Simulation summary

Q: What does SCAN give for cubic TaYCdSrO6 (#216)?
A: The CBM effective mass is 0.85 m_e.

Task: estimate the r2SCAN+rVV10 result for monoclinic Nb3WS7Te (#6) (4.5 GPa).
Answer: electronic density of states near the Fermi level (within about 0.4 eV) 0.552 states/eV per atom

Task: estimate the HSE06 result for orthorhombic SbGaNAs (#25).
Answer: calculated band-gap energy 0.00 eV

Q: What does r2SCAN give for Mg4PbP2Bi2 (P4/mmm)?
A: The mass density is 5.241 g/cc, the nearest-neighbor distance averaged over all atoms is 2.699 Å, the unit-cell parameter a is 4.592 Å, the lattice constant c is 11.78 Å and the average distance from the Bi site to its first coordination shell is 3.071 Å.

Task: estimate the HSE12s result for tetragonal Co-Pt-Ni compound Co4Pt4Ni (#139).
Answer: electronic density of states near the Fermi level (within about 0.2 eV) 0.362 states/eV per atom, spin polarisation near the Fermi level -28.06 % and highest spin moment of any atom 2.401 μB

Q: What does MACE-MPA-0 (machine-learned potential) give for Y2Ni3TlGe4 (P-4m2)?
A: The C11 is 132.8 GPa, the C12 is 57.46 GPa, the C13 is 79.16 GPa, the C33 is 165.9 GPa and the C44 is -58.31 GPa.

Q: What does HSE06 give for monoclinic MoSnS2Se2 (#6) (8 GPa)?
A: The calculated band-gap energy is 0.00 eV.

Task: estimate the r2SCAN result for CdZn4O5 (I4/mmm).
Answer: cell volume per atom 10.6 A^3/atom

Task: estimate the r2SCAN result for orthorhombic Ta-Nb-Mo-W compound TaNb2MoW12 (#69) (4 GPa).
Answer: electronic density of states near the Fermi level (within about 0.4 eV) 0.397 states/eV per atom

Task: estimate the PBEsol result for tetragonal U-Pb compound UPb (#141).
Answer: electronic density of states near the Fermi level (within about 0.2 eV) 2.414 states/eV per atom, Fermi-surface average of v_F 1.536 10⁵ m/s, spin polarisation near the Fermi level 66.41 % and highest spin moment of any atom 2.365 μB

Q: What does MACE-MPA-0 (machine-learned potential) give for tetragonal V-Ni compound V8Ni (#139)?
A: The C44 is 42.92 GPa, the VRH Poisson's ratio is 0.382, the polycrystalline longitudinal sound velocity is 6.276 km/s, the transverse wave speed c_T in a polycrystalline solid is 2.743 km/s and the Debye temperature (elastic) is 391.4 K.

Q: What does HSE06 give for orthorhombic Cs2Rh2NiS4 (cesium rhodium nickel sulfide) (#67) (biaxial ε_∥ = -1.6%, (001) plane)?
A: The unit-cell parameter a is 9.800 Å, the unit-cell parameter b is 14.97 Å, the lattice constant c is 6.179 Å, the mass density is 4.826 g/cc, the nearest-neighbor distance averaged over all atoms is 2.489 Å and the shortest Cs–X distance (X in the first shell) is 3.334 Å.